Calculated properties

Formula & Symmetry & System & Theory & Remark & Result & lab value \\
\hline
RhSi2 & Fm-3m & - & DFT-r2SCAN & - & E_form -0.5 eV per atom & - \\
BaCaTaN3 & Cc & - & DFT-r2SCAN & - & compression modulus 93 GPa & - \\
HgTaSeS & Pc & gap: HSE06 & Meep, on r2SCAN+rVV10 & - & mask-induced best-focus difference between two pitches 5.8 nm; image contrast of the mask's dense lines 96.3 % & - \\
FeCo2Ge2 & Pmma & - & DFT-r2SCAN & - & E_form -0.1 eV per atom & - \\
(20-21) D019 Ti3In surface & - & - & DFT-r2SCAN & - & E_surf 1.8 J m-2 & - \\
spinel Co3Se4 & - & - & DFT-r2SCAN & - & E_form -0.3 eV per atom & Co0.75Se (alloy, γ): formation enthalpy -54.5 kJ/mol (298.15 K, recalculated from 700 K with estimated heat capacity, electrochemical cell EMF) \\
Na2LuS2 & P-3m1 & - & vdW-DF-cx & - & E_form -1.5 eV per atom & - \\
CsNiO2 & Cmce & - & r2SCAN+U & - & E_form -1.2 eV per atom & - \\
Sr3Ir & Cmcm & - & optB86b-vdW & - & V/N 35 Å3/atom & - \\
(010) Sn2Ge3PI surface & Fdd2 & - & DFT-r2SCAN & - & E_surf 0.4 J m-2 & - \\
InS & Pnnm & temperature: 600, bands: hse06, carriers: electrons, doping: 19 & AMSET without the carriers' screening of phonons (r2SCAN's bands fitted to HSE06's, with spin-orbit coupling) & - & AMSET-calculated electron mobility μe at 600 K 26 cm²/(V s); electron drift mobility along the second-best axis at T = 600 K from AMSET 21 cm²/(V s); Fröhlich scattering fraction for electrons in the impurity-free crystal at 600 K 92 %; polar optical phonon scattering rate of electrons in the pure crystal at 600 K 154.3 per ps; AMSET carrier mobility at an n-type doping level of 10¹⁹ cm⁻³ and T = 600 K 22 cm²/(V s); electrical conductivity at an electron concentration of 10¹⁹ cm⁻³ and 600 K (AMSET) 35 S/cm & - \\
NiFe2PdO6 & R3 & (01-12) surface & r2SCAN+U & may be polar & E_surf 1.4 J m-2 & - \\
MgHf2CoNi2Sb3 & I-4m2 & - & DFT-r2SCAN & - & E_form -0.7 eV per atom & - \\
BaSe2 & C2221 & - & r2SCAN+rVV10 & - & mass density 4.96 g/cm^3; decomposition energy (negative if stable) 11 meV atom⁻¹; cohesive energy Ec 4.18 eV per atom & BaSe2 (ThC2 type, C2/c): density 4.94 g/cm³ (X-ray diffraction) \\
Cd9Ga4Te11 & Pmm2 & - & r2SCAN+rVV10 with independent particles and HSE06's gap, where absorption reaches 1 per μm & - & absorption onset (α = 1 μm⁻¹) 0.82 eV & - \\
PtVO4 & I41md & - & r2SCAN+U & - & calculated smallest direct band-gap energy Eg,dir 1.10 eV; calculated electronic band gap Eg with SOC included 0.83 eV & - \\
AlWO4 & C2/m & temperature: 300 & DFT-r2SCAN & - & highest principal lattice thermal conductivity (LTC) at room temperature from an r2SCAN phonon BTE calculation 45.93 W m⁻¹ K⁻¹; κL (avg., isotopically pure, 300 K, r2SCAN-BTE) 33.53 W m⁻¹ K⁻¹; four-phonon scattering rate of heat-carrying phonons normalized to their total rate at room temperature (Boltzmann equation, r2SCAN functional) 2.5 %; phonon mean free path at 50% cumulative lattice thermal conductivity at room temperature (BTE, r2SCAN) 74.1 nm; r2SCAN phonon thermal conductivity in the a direction at room temperature from Boltzmann transport theory 25.49 W m⁻¹ K⁻¹; phonon thermal conductivity along b at room temperature from r²SCAN Boltzmann transport calculations 45.93 W m⁻¹ K⁻¹ & - \\
K2ZnV2O7 & P42/mnm & - & r2SCAN+U & - & V/N 16 Å3/atom & - \\
ordered ScIrGe0.5Si0.5 & Pmc21 & - & DFT-r2SCAN & - & V/N 16 Å3/atom & - \\
MgZnSc3SbS8 & Pmm2 & - & DFT-HSE06 & - & V/N 22 Å3/atom & - \\
ordered Ga0.75Al0.25As & P3m1 & - & r2SCAN+rVV10 & - & E_form -0.5 eV per atom & - \\
ZnBe2Te3 & Cmc21 & - & r2SCAN+rVV10 & - & V/N 24 Å3/atom & - \\
Sc3ZrN4 & I4/mmm & - & DFT-r2SCAN & - & E_form -2.2 eV per atom & - \\
InF & R3m & - & optB86b-vdW & - & E_form -1.6 eV per atom & - \\